Within PET-MAD-S 1.6 (machine-learned potential), Al4AsSb3 (space group P-4m2) (under uniaxial strain of +2% in the [100] direction, other dimensions fixed) is found to have an E_strained − E_unstrained of 3.347 meV atom⁻¹ and a stress along the uniaxial loading direction (positive for tension) of 1.927 GPa.